DFT results

* bilayer of WSSe (S-W-Se from the bottom) on WSSe (Se-W-S from the bottom) midway between AbA BaB and AbA CbC stacking, stacking written from the bottom layer up, anion sites capitalized: LDA (remark: not checked against measurements) energy relative to AbA BaB stacking 24.25 meV per unit cell, interlayer spacing between the facing atomic planes 3.071 Å
* WSe2/H-WSTe heterobilayer (AbA CbC stacking, Janus layer S–W–Te, all listed bottom to top), registry given bottom first, anions in caps, strained to a shared lattice constant a: rev-vdW-DF2 (remark: not checked against measurements; sensitive to the choice of valence shells) energy relative to AbA BaB stacking 12.87 meV per unit cell, interlayer spacing between the facing atomic planes 3.105 Å
* bilayer of MoSSe (Se-Mo-S from the bottom) on WSe2 midway between AbA BaB and AbA CbC stacking, registry given bottom first, anions in caps, strained to a shared lattice constant a: LDA (remark: not checked against measurements) energy relative to AbA BaB stacking 33.88 meV per unit cell, interlayer spacing between the facing atomic planes 3.270 Å, electrostatic potential step (vacuum above minus below) -742.5 mV
* bilayer of H-WSTe (Te-W-S from the bottom) on MoSe2 in AbA AcA stacking, registry given bottom first, anions in caps, strained to a shared lattice constant a: HSE06-D3(BJ) on r2SCAN+rVV10 geometries (remark: not checked against measurements; sensitive to the layer spacing, which this method didn't relax) energy relative to AbA BaB stacking 155.34 meV per unit cell